First-principles data

- InO [I4/mmm], (101) surface: DFT-r2SCAN surface energy 0.68 J/m²
- LaAgTe2 [P21/c], (112) surface: DFT-r2SCAN (remark: perhaps lowered by a distortion) surface energy 0.47 J/m²
- TaNbO4 [C2/m], (001) surface: DFT-r2SCAN surface energy 0.94 J/m²
- Pb3CdTm2 [Cmmm, No. 65], (151) surface: DFT-r2SCAN surface energy 0.69 J/m²